Calculated properties

Formula, Symmetry, System, Theory, Remark, Result
baddeleyite-type HfO2, -, "substitutional W on the Hf site paired with substitutional Si on the Hf site (WHf–SiHf), net spin 1 μB at charge +1 and 2 μB at charge 0, in a metastable form at charge 0", HISS, -, mass-weighted displacement ΔQ between the charge states (+1/0) 1.73 amu^½ Å; largest displacement of an atom between the charge states (+1/0) 0.16 Å
InGaZnO4, P2/m, "O self-interstitial paired with substitutional Al on the Ga site (O_i–Al_Ga), with its cations ordered, net spin 0 μB at charge +2 and 1 μB at charge +1", DFT-r2SCAN, one charge would lose its carrier to a band, mass-weighted displacement ΔQ between the charge states (+2/+1) 9.09 amu^½ Å; largest displacement of an atom between the charge states (+2/+1) 0.87 Å
anatase (TiO2), -, "substitutional Sc on the Ti site (ScTi), net spin 0 μB at charge +1 and 1 μB at charge 0", DD-r2SCAN, the same atoms are lower as another defect; the spin is unsure; may be a broken-symmetry spin state, mass-weighted displacement ΔQ between the charge states (+1/0) 2.50 amu^½ Å; largest displacement of an atom between the charge states (+1/0) 0.20 Å
monoclinic ZrO2, -, "substitutional N on the O site (NO), on the O site with 3 Zr neighbours at a mean 2.09 Å, net spin 1 μB at charge +4 and 0 μB at charge +3, in a metastable form at charge +4", DD-r2SCAN, it has rearranged away from the named sites; one charge is never the lowest (negative U); the spin is unsure, mass-weighted displacement ΔQ between the charge states (+4/+3) 2.19 amu^½ Å; largest displacement of an atom between the charge states (+4/+3) 0.16 Å
α-Al2O3, -, "W interstitial defect (W_i), net spin 1 μB at charge +1 and 0 μB at charge 0", DD-r2SCAN, -, mass-weighted displacement ΔQ between the charge states (+1/0) 1.03 amu^½ Å; largest displacement of an atom between the charge states (+1/0) 0.07 Å
HfZrO4, Pc, "substitutional Si on the Hf site (SiHf), net spin 1 μB at charge -1 and 0 μB at charge -2", DD-r2SCAN, -, mass-weighted displacement ΔQ between the charge states (-1/-2) 2.44 amu^½ Å; largest displacement of an atom between the charge states (-1/-2) 0.19 Å
interstitial O atom near the interface of a SiO2 layer on Si(110), -, "3.2 Å into the amorphous SiO2 from interface 1, bonded to 2 Si at charge 0, bonded to 1 H + 1 Si at charge -2", DFT-HSE06, one site in one model; one charge is only metastable; its rebonding leaves an atom further out short of a bond; the defect moves or rebonds away from this site; not converged with the cell's size; this method missed its lab check; includes rebonding, mass-weighted displacement ΔQ between the charge states (0/-2) 10.9 amu^½ Å
diamond cubic Si, Fd-3m, "Sb on a lattice site paired with As on a lattice site (SbSi–AsSi), net spin 1 μB at charge +1 and 0 μB at charge 0", DFT-r2SCAN, it has rearranged away from the named sites; the pair isn't bound at some charges, mass-weighted displacement ΔQ between the charge states (+1/0) 8.89 amu^½ Å; largest displacement of an atom between the charge states (+1/0) 0.90 Å
alpha-quartz SiO2, -, "H interstitial defect paired with substitutional F on the O site (H_i–F_O), net spin 0 μB at charge +2 and 1 μB at charge +1, in a metastable form at charge +1", DFT-HSE06, one charge is never the lowest (negative U); the pair isn't bound at some charges, mass-weighted displacement ΔQ between the charge states (+2/+1) 9.11 amu^½ Å; largest displacement of an atom between the charge states (+2/+1) 0.73 Å
zircon-type HfSiO4, -, "substitutional Co on the Hf site (CoHf), net spin 5 μB at charge 0 and 4 μB at charge -1", DFT-r2SCAN, -, mass-weighted displacement ΔQ between the charge states (0/-1) 2.32 amu^½ Å; largest displacement of an atom between the charge states (0/-1) 0.22 Å
O_i at the a-SiO2/a-InGaZnO4 interface (model no. 2), -, "5.2 Å into the amorphous InGaZnO4 from interface 2, bonded to 1 O at charge +2, bonded to 1 Si + 2 Zn at charge -2", DFT-HSE06, one site in one model; the defect moves or rebonds away from this site; its depth differs with its charge; this method missed its lab check; includes rebonding, mass-weighted displacement ΔQ between the charge states (0/-2) 27.1 amu^½ Å
β-Si3N4, P63/m, "O interstitial defect paired with substitutional O on the N site (O_i–O_N), on the N site with 3 Si neighbours at a mean 1.73 Å, net spin 1 μB at charge 0 and 0 μB at charge -1", DFT-HSE06, -, mass-weighted displacement ΔQ between the charge states (0/-1) 3.11 amu^½ Å; largest displacement of an atom between the charge states (0/-1) 0.38 Å